unfunctionalized NiAl(110), ordered monolayer of the thiol C11H24S (R-SH → RS* + ½ H2, R = undecyl), surface density 3.46 molecules per nm², 2 in each cell / rev-vdW-DF2 (remark: not checked against measurements) / reaction energy per molecule relative to the uncoated surface and gas-phase molecules (negative = favorable): -2.07 eV / monolayer formation energy per unit area from the uncoated surface and the gas (negative if favourable): -7.2 eV/nm² / φ (uncoated substrate): 4.89 eV
unmodified ZrO2(001) in the monoclinic phase, ordered monolayer of the phosphonic acid C4H11O3P (R-PO(OH)2 → RPO3H* + H*, R = butyl, H* on a surface anion), surface density 2.48 molecules per nm², 2 in each cell / rev-vdW-DF2 (remark: not checked against measurements; the surface may rebuild to a lower form; protons moved, so the layer isn't quite the equation's product; includes a rearrangement of the surface) / reaction energy per molecule relative to the uncoated surface and gas-phase molecules (negative = favorable): -3.82 eV / monolayer formation energy per unit area from the uncoated surface and the gas (negative if favourable): -9.5 eV/nm²
clean Al(111), ordered monolayer of the alcohol C12H26O (R-OH → RO* + ½ H2, R = dodecyl), surface density 3.63 molecules per nm², 1 in each cell / optB88-vdW on rev-vdW-DF2 geometries (remark: not checked against measurements; a thicker slab binds a little more weakly) / reaction energy per molecule relative to the uncoated surface and gas-phase molecules (negative = favorable): -2.50 eV
adsorbate-free rutile-type TiO2(110), ordered monolayer of the thiol C6H5F9S (R-SH → RS* + H*, R = 1H,1H,2H,2H-perfluorohexyl, H* on a surface anion), surface density 2.09 molecules per nm², 2 in each cell / rev-vdW-DF2 (remark: not checked against measurements; sensitive to the slab's thickness) / reaction energy per molecule relative to the uncoated surface and gas-phase molecules (negative = favorable): -1.37 eV / monolayer formation energy per unit area from the uncoated surface and the gas (negative if favourable): -2.9 eV/nm²